- cubic PuTe (plutonium telluride) (#221): BLYP ΘD (elastic) 152.2 K
- orthorhombic WMoAuAl5 (#25): HSE ΘD (elastic) 463.6 K
- stumpflite (PtSb): GGA-PBEsol ΘD (elastic) 203.2 K
- hexagonal TiPdS2 (#187): GGA-PBEsol ΘD (elastic) 338.4 K
- cubic UCoSb (#216): BEEF-vdW (remark: doubtful) ΘD (elastic) 242.1 K
- orthorhombic TiMo5 (#65), in the unit cell of HfMo5: HSE ΘD (elastic) 449.8 K
- KRhSe2 (R-3m): GGA-PBEsol ΘD (elastic) 275.8 K
- orthorhombic TaSn2 (#70): r²SCAN ΘD (elastic) 270.0 K
- CuAu-type NbIr: GGA-PBEsol ΘD (elastic) 370.8 K
- trigonal Ca2CdZnO2S2 (#156): r2SCAN+rVV10 ΘD (elastic) 368.8 K
- Au3Pd7 (C2/m): GGA-PBEsol ΘD (elastic) 251.4 K
- monoclinic V5Al (#12): HSE ΘD (elastic) 430.9 K
- Pd8AgAu (P2/m): r²SCAN ΘD (elastic) 247.0 K
- ZrTiMo2Si2 (Pmn21): GGA-PBEsol ΘD (elastic) 519.9 K
- orthorhombic MgScNO (#57): GGA-PBEsol ΘD (elastic) 639.6 K
- triclinic ZrVMo2N4 (#2): GGA-PBEsol ΘD (elastic) 747.8 K
- tetragonal B4P3Bi (#121): SOGGA11 ΘD (elastic) 662.0 K
- trigonal Sc2O (#164): r²SCAN ΘD (elastic) 518.6 K
- TiRuPtZn (F-43m): MACE-MPA-0 (machine-learned potential) ΘD (elastic) 307.8 K
- Ag2CaI4 (C2/m): r²SCAN ΘD (elastic) 104.5 K
- Cs2MnF4 (I4/mmm): r²SCAN ΘD (elastic) 223.6 K
- NbNiMo4 (Cmmm), on the lattice of NbWMo4: r²SCAN ΘD (elastic) 337.8 K
- monoclinic CsGdSeS (#10): GGA-PBEsol ΘD (elastic) 220.1 K
- monoclinic Nb2NiSb (#11), in the unit cell of Nb2NiAs: GGA-PBEsol ΘD (elastic) 367.2 K